{"formula": "ordered Mg0.2Cd0.8S", "sg": "I-4m2, #119", "xc": "LDA", "mean electron effective mass [electron masses]": 0.14}
{"formula": "BePbZn2S4", "sg": "I-42m", "xc": "GGA-PBEsol", "mean electron effective mass [electron masses]": 0.43}
{"formula": "ordered Cd0.6Zn0.4Se0.8Te0.2", "sg": "Imm2, #44", "xc": "r²SCAN", "mean electron effective mass [electron masses]": 0.10}
{"formula": "BiSbS2Te", "sg": "Cm, #8", "xc": "rVV10", "mean electron effective mass [electron masses]": 0.55}
{"formula": "ZrPtGe", "sg": "F-43m, #216", "xc": "LDA (VWN)", "mean electron effective mass [electron masses]": 1.12}
{"formula": "Na2CdZrO4", "sg": "I-4, #82", "xc": "GGA-PBEsol", "mean electron effective mass [electron masses]": 0.55}
{"formula": "RbGaIn2Cl6", "sg": "R3, #146", "xc": "GGA-PBEsol", "remark": "doubtful", "mean electron effective mass [electron masses]": 2.09}
{"formula": "Sc4GeO8", "sg": "C2/m, #12", "xc": "LDA", "mean electron effective mass [electron masses]": 0.84}
{"formula": "Rb2Na2ThO4", "sg": "C2/m, #12", "xc": "r2SCAN+D4", "mean electron effective mass [electron masses]": 0.56}
{"formula": "Mg4BeCdTe6", "sg": "Cm, #8", "xc": "r²SCAN", "mean electron effective mass [electron masses]": 0.19}
{"formula": "BaGa2B2O7", "sg": "R32, #155", "xc": "r²SCAN", "mean electron effective mass [electron masses]": 0.56}
{"formula": "CsRhTe2", "sg": "R-3m, #166", "xc": "GGA-PBEsol", "mean electron effective mass [electron masses]": 0.17}